With r2SCAN+D4, we obtain for C4H5BrN2O [P-1] (at 1 GPa) a calculated direct band gap of 3.997 eV.

Calculations on PtZr2S3Se3 [R3] with DFT (LDA) yield a photon energy at which the absorption coefficient reaches 10 μm⁻¹ of 1.075 eV, a reflectivity at 589 nm of 41.90 %, a refractive index at 589 nm of 3.427, a 589 nm extinction coefficient of 1.999, a refractive index at 193 nm of 1.833 and a 193 nm extinction coefficient of 1.735.

Calculations on lead orthogermanate (Pb2GeO4) [Pmc2_1] with HSEsol yield a calculated direct band gap of 1.013 eV.

With PET-OMat-S (machine-learned potential), we obtain for NiGa2P3 [Cm] a ΔHf of -0.2 eV per atom.

Calculations on Ti4WC4N [R-3m] with SevenNet-0 (machine-learned potential) yield an elastic tensor component C44 of 133.9 GPa, a Voigt-Reuss-Hill Poisson ratio ν_VRH of 0.326, a vL (polycrystal) of 7.909 km/s, a transverse wave speed cT in a polycrystalline solid of 4.023 km/s and a Debye temperature ΘD from the average sound velocity of 619.8 K.

With WC, we obtain for SrNiPdSi [P6_3mc] an average volume per atom of 19 Å³/atom.

With DFT (r2SCAN), we obtain for SrPbIn2Al2Te8 [P422] a hole effective mass mh* harmonically averaged over directions of 0.615 m0, a Hill shear modulus of 14.36 GPa, a Hill-averaged Young's modulus of 36.33 GPa, an elastic tensor component C11 of 37.63 GPa and an elastic tensor component C12 of 20.44 GPa.

With SevenNet-l3i5 (machine-learned potential), we obtain for Ba2TcSe4 [I4/mmm] (remark: doubtful: it relaxed to a cell whose proportions differ from the given one's by over 8%) a Hill shear modulus of 12.03 GPa, a Hill-averaged Young's modulus of 32.67 GPa, an elastic tensor component C11 of 60.95 GPa, an elastic tensor component C12 of 27.75 GPa, an elastic tensor component C13 of 21.44 GPa and an elastic tensor component C33 of 83.22 GPa.